First-principles data

| formula | system | method | remark | ¹⁷O quadrupolar coupling constant C_Q [MHz] |
|---|---|---|---|---|
| amorphous InGaZnO4 | O atom (bonded to 1 In, 1 Ga and 1 Zn; 3.46 Å from the defect) at interstitial H (charge +1; as a hydroxyl; nearest metals Zn at 2.3 Å, Zn at 2.4 Å, Zn at 2.5 Å, In at 2.5 Å and In at 2.7 Å) | LAK on r2SCAN geometries | such values missed their lab check; a learned potential made the glass | 3.71 |